With r2SCAN shifted to the HSE06 gap+SOC, we obtain for TlHgIrF6 in P-31c, No. 163 an ordinary refractive index at 589 nm of 2.87 and a refractive index along the c axis at 589 nm of 1.79.